When the gas-phase reaction ZnMe2 + HF → ZnMeF + CH4 is calculated with r2SCAN-D4//PBE0-D3(BJ) (remark: not checked against measurements), the ΔH_298K for the reaction is -109.1 kJ mol⁻¹. When the gas-phase reaction TeI2 + NH3 → TeI(NH2) + HI is calculated with ωB97M(2)//PBE0-D3(BJ) (remark: not checked against measurements), the ΔH_298K for the reaction is 82.3 kJ mol⁻¹. We ran RPBE//PBE0-D3(BJ) on the gas-phase reaction Ni(CH2CHCH2)2 → NiH(CH2CHCH2) + CH2CCH2 (remark: not checked against measurements) and found that its ΔH_298K of reaction is 258.1 kJ mol⁻¹. When the gas-phase reaction Zn(iPr-amd)(C2H5) → Zn(iPr-amd) + C2H5 (iPr-amd: N,N'-diisopropylacetamidinate) is calculated with optB88-vdW//PBE0-D3(BJ) (remark: not checked against measurements), the ΔH_298K of reaction is 267.7 kJ mol⁻¹. When the gas-phase reaction CH3CH2SH + SiH(NH2)3 → H2 + Si(NH2)3(SCH2CH3) (second reactant: a molecular model of a hydride on nitride; surface modeled: silicon nitride) is calculated with r2SCAN-D4//ωB97X-D3(BJ) (remark: not checked against measurements), the 298 K reaction enthalpy is -61.7 kJ mol⁻¹. We ran PBE0-D3(BJ)//ωB97X-D3(BJ) on the bimolecular gas-phase exchange AlF3 + Al(CH3)3 → Al(CH3)F2 + Al(CH3)2F (remark: not checked against measurements) and found that its 298 K reaction enthalpy is -39.4 kJ mol⁻¹. We ran ωB97M-V//PBE0-D3(BJ) on the gas-phase reaction cyclo[C(CH3)(SiI3)CHCHCHCH] → MeCp + SiI3 (remark: not checked against measurements) and found that its ΔH_298K of reaction is 268.4 kJ mol⁻¹. We ran rev-vdW-DF2//PBE0-D3(BJ) on the gas-phase reaction SiH3CH3 → CH4 + SiH2 (remark: not checked against measurements) and found that its ΔH_298K of reaction is 216.5 kJ mol⁻¹. When the oxidative addition Pt(CH3)2(g) + Si2H6(g) → Pt(SiH3)2(CH3)2(g) is calculated with ωB97M-V//ωB97X-D3(BJ) (remark: this method missed its lab check on transition metals' reaction enthalpies; a species has a lower, rearranged form), the 298 K reaction enthalpy is -165.2 kJ mol⁻¹, the Gibbs free energy of the products relative to the reactants at 100 °C and 1 bar is -101.1 kJ mol⁻¹, the Gibbs free energy of the products relative to the reactants at 200 °C and 1 bar is -83.8 kJ mol⁻¹, the Gibbs free energy of the products relative to the reactants at 300 °C and 1 bar is -66.7 kJ mol⁻¹ and the Gibbs free energy of the products relative to the reactants at 400 °C and 1 bar is -49.7 kJ mol⁻¹. We ran ωB97M-V//ωB97X-D3(BJ) on the gas-phase oxidative addition Ru(tmm)(CO)2 + Si2H6 → Ru(SiH3)2(tmm)(CO)2 (tmm: trimethylenemethane) (remark: this method missed its lab check on transition metals' reaction enthalpies; the bond is only partly broken in the product) and found that its 298 K reaction enthalpy is -140.7 kJ mol⁻¹, its Gibbs free energy of the products relative to the reactants at 100 °C and 1 bar is -71.8 kJ mol⁻¹, its Gibbs free energy of the products relative to the reactants at 200 °C and 1 bar is -53.1 kJ mol⁻¹, its Gibbs free energy of the products relative to the reactants at 300 °C and 1 bar is -34.4 kJ mol⁻¹ and its Gibbs free energy of the products relative to the reactants at 400 °C and 1 bar is -15.9 kJ mol⁻¹. We ran ωB97M-V//ωB97X-D3(BJ) (ωB97X-V for some structures) on the gas-phase reaction MoO2Br2 + Si(NH2)4 → MoO(OSi(NH2)3)(NH2)Br2 (second reactant: a molecular model of an amino group; surface modeled: silicon nitride) (remark: not checked against measurements; the new group bends back onto the metal, which a surface may not allow) and found that its 298 K reaction enthalpy is -67.4 kJ mol⁻¹, its Gibbs free energy of the products relative to the reactants at 100 °C and 1 bar is -2.6 kJ mol⁻¹, its Gibbs free energy of the products relative to the reactants at 200 °C and 1 bar is 15.5 kJ mol⁻¹, its Gibbs free energy of the products relative to the reactants at 300 °C and 1 bar is 33.5 kJ mol⁻¹ and its Gibbs free energy of the products relative to the reactants at 400 °C and 1 bar is 51.4 kJ mol⁻¹. When the gas-phase abstraction Pt(CH3)2(cod) + H → Pt(CH2)(CH3)(cod) + H2 (cod: 1,5-cyclooctadiene) is calculated with ωB97M-V//ωB97X-D3(BJ) (remark: this method missed its lab check on transition metals' reaction enthalpies), the 298 K reaction enthalpy is -26.2 kJ mol⁻¹, the Gibbs free energy of the products relative to the reactants at 100 °C and 1 bar is -35.2 kJ mol⁻¹, the Gibbs free energy of the products relative to the reactants at 200 °C and 1 bar is -37.8 kJ mol⁻¹, the Gibbs free energy of the products relative to the reactants at 300 °C and 1 bar is -40.6 kJ mol⁻¹ and the Gibbs free energy of the products relative to the reactants at 400 °C and 1 bar is -43.4 kJ mol⁻¹. When the gas-phase insertion Pt(CH3)2(cod) + SiF2 → Pt(SiF2CH3)(CH3)(cod) (cod: 1,5-cyclooctadiene) is calculated with PBE0-D3(BJ)//ωB97X-D3(BJ) (remark: the same calculation in ωB97M-V missed its lab check on transition metals' reaction enthalpies), the 298 K reaction enthalpy is -265.1 kJ mol⁻¹. We ran ωB97M-V//ωB97X-D3(BJ) on the gas-phase silylation reaction Zn(CH3)2 + Si2H6 → Zn(SiH3)(CH3) + SiH3CH3 (remark: not checked against measurements) and found that its 298 K reaction enthalpy is -37.4 kJ mol⁻¹, its Gibbs free energy of the products relative to the reactants at 100 °C and 1 bar is -37.2 kJ mol⁻¹, its Gibbs free energy of the products relative to the reactants at 200 °C and 1 bar is -36.9 kJ mol⁻¹, its Gibbs free energy of the products relative to the reactants at 300 °C and 1 bar is -36.5 kJ mol⁻¹ and its Gibbs free energy of the products relative to the reactants at 400 °C and 1 bar is -36.1 kJ mol⁻¹. When the gas-phase reaction AlCl2(NHEt) → AlHCl2 + HN=CHMe is calculated with ωB97M(2)//PBE0-D3(BJ) (remark: not checked against measurements), the ΔH_298K for the reaction is 180.0 kJ mol⁻¹. We ran CCSD(T)//PBE0-D3(BJ) on the gas-phase reaction Rh(CH2CHCH2)3 → Rh(CH2CHCH2)2 + CH2CHCH2 (remark: not checked against measurements; the program warned about an electronic state) and found that its ΔH_298K of reaction is 244.6 kJ mol⁻¹. We ran PW6B95-D3(BJ)//ωB97X-D3(BJ) on Al(CH3)3 + HCOOH → Al(HCOO)(CH3)2 + CH4 (gas-phase protonolysis) and found that its 298 K reaction enthalpy is -217.3 kJ mol⁻¹. We ran PBE0-D3(BJ) on the gas-phase reaction TaEtCl4 → TaHCl4 + C2H4 (remark: not checked against measurements) and found that its ΔH_298K for the reaction is 135.5 kJ mol⁻¹ and its entropy change of the reaction at 298 K and 1 bar is 152 J/(mol K). When the gas-phase reaction Sc(tBu)3 → ScH(tBu)2 + Me2C=CH2 is calculated with PBE0-D3(BJ) (remark: not checked against measurements), the ΔH_298K for the reaction is 104.6 kJ mol⁻¹ and the entropy change of the reaction at 298 K and 1 bar is 196 J/(mol K). We ran PW6B95-D3(BJ)//ωB97X-D3(BJ) on the oxidative addition Mo(CO)5(g) + SiH2Cl2(g) → MoH(SiHCl2)(CO)5(g) (remark: the same calculation in ωB97M-V missed its lab check on transition metals' reaction enthalpies; the bond is only partly broken in the product) and found that its 298 K reaction enthalpy is -75.3 kJ mol⁻¹. When the gas-phase oxidative addition Ir(hfac)(CO) + H2 → IrH2(hfac)(CO) (hfac: hexafluoroacetylacetonate) is calculated with PBE0-D3(BJ)//ωB97X-D3(BJ) (remark: the same calculation in ωB97M-V missed its lab check on transition metals' reaction enthalpies), the 298 K reaction enthalpy is -199.2 kJ mol⁻¹. We ran PW6B95-D3(BJ)//ωB97X-D3(BJ) on the bimolecular gas-phase exchange RhCl(CO)2 + Si2H6 → RhH(CO)2 + SiH3SiH2Cl (remark: not checked against measurements) and found that its 298 K reaction enthalpy is -1.6 kJ mol⁻¹. We ran ωB97M-V//PBE0-D3(BJ) on the gas-phase reaction CH3C(CH3)NCCH → CH3CNCCH + CH3 (remark: not checked against measurements) and found that its ΔH_298K of reaction is 394.5 kJ mol⁻¹. When the gas-phase reaction Mo(acac)3 → Mo(acac)2(CH3) + CH3C(O)CHCO (acac: acetylacetonate) is calculated with rev-vdW-DF2//PBE0-D3(BJ) (remark: not checked against measurements), the ΔH_298K of reaction is 299.9 kJ mol⁻¹.